Computed values

Crystal & Space group & System & Method & Lowest optical phonon at the zone centre (negative if imaginary) [cm⁻¹] \\
\hline
Hf3TiP4 & P3m1 & at 7.5 GPa & DFT-PBEsol & 97.24 \\